Calculated properties

## zinc blende AlN with Be on 4.17% of the cation sites and Sn on 4.17% of the cation sites, stress-free, one quasi-random Al44Be2Sn2N48 cell
r2SCAN+rVV10 results
volume per cation site: 20.94 Å³

## wurtzite GaN with 8.33% Mg and 8.33% Si on the cation sublattice, (0001)-oriented film at +2% epitaxial strain, biaxial, one Ga40Mg4Si4N48 special quasirandom structure, uniform switching through the hexagonal layered (h-BN-type) phase
r2SCAN+rVV10 results
volume per cation site (at the transition state): 21.62 Å³
c/a ratio (at the transition state): 1.478
theoretical band gap (at the transition state): 2.07 eV

## tetragonal P42/nmc HfO2 with Sr and W substituting 6.25% and 6.25% of the cations, respectively, fully relaxed, single Hf28Sr2W2O64 SQS
r2SCAN+rVV10 results
remark: the tetragonal cell is distorted, and is tetragonal only on average
volume per cation site: 33.74 Å³

## Pca2₁ Hf0.5Zr0.5O2 with 3.12% Ba on cation sites, compensated by vacancies on 1.56% of O sites, (001) film biaxially strained by -1%, one Zr16Hf15BaO63 SQS, P reversal in 32 f.u., lowest path found, path unconstrained
r2SCAN+rVV10 results
volume per cation site (at the transition state): 33.42 Å³
theoretical band gap (at the transition state): 4.37 eV

## wurtzite Al0.67Sc0.33N with 8.33% Mg and 8.33% Si on the cation sublattice, unstressed, one Al24Sc16Si4Mg4N48 SQS, +P to −P along the lowest unconstrained path located, 48 f.u. switched
r2SCAN+rVV10 results
volume per cation site (at the transition state): 23.49 Å³
c/a ratio (at the transition state): 1.546
theoretical band gap (at the transition state): 2.93 eV

## polar orthorhombic (Pca21) ZrO2 with Y on 6.25% of the cation sites and V on 6.25% of the cation sites, stress-free, one quasi-random Zr28Y2V2O64 cell
r2SCAN+rVV10 results
volume per cation site: 34.27 Å³
mean polar displacement of the anions from their fluorite sites: 0.217 Å

## Be/Ge co-substituted AlN in the layered hexagonal phase, kept flat, with cation-site fractions of 12.5% and 12.5%, respectively, fully relaxed, single Al36Be6Ge6N48 SQS
r2SCAN+rVV10 results
volume per cation site: 19.24 Å³
c/a ratio: 1.311

## polar orthorhombic ZrO2 (space group Pca2_1) with 6.25% of the cations replaced by Sr and 6.25% by Mo, at zero stress, one Zr28Sr2Mo2O64 SQS realization, spatially uniform switching, roles of polar and spacer layers exchanged
r2SCAN+rVV10 results
volume per cation site (at the transition state): 34.72 Å³
theoretical band gap (at the transition state): 2.32 eV